DFT results

crystal	symmetry	functional	result
HgSnTeO6	P-31c	DFT-r2SCAN	n(Hg 5d) per atom summed over filled states 9.9; DOS-weighted average of E − E_VBM over occupied Hg 5d states -4.30 eV; n(Sn 5s) per atom summed over filled states 0.6; DOS-weighted average of E − E_VBM over occupied Sn 5s states -6.51 eV; n(Sn 5p) per atom summed over filled states 0.9; DOS-weighted average of E − E_VBM over occupied Sn 5p states -3.96 eV
hexagonal Mn6CaGe6	P6/mmm, hexagonal	DFT-r2SCAN	n(Mn 3d) per atom summed over filled states 5.9; occupied Mn 3d band center relative to the Fermi level -2.21 eV; n(Ge 4s) per atom summed over filled states 1.5; occupied Ge 4s band center relative to the Fermi level -8.96 eV; n(Ge 4p) per atom summed over filled states 3.0; occupied Ge 4p band center relative to the Fermi level -3.48 eV